DFT results

Erbium substituting for indium in InAs (uncharged) was studied in r²SCAN (remark: the host's gap nearly or wholly closes in this functional), where its Er–As bond-stretching stiffness for each of the 4 As atoms closest to Er equals 6.0 eV/Å².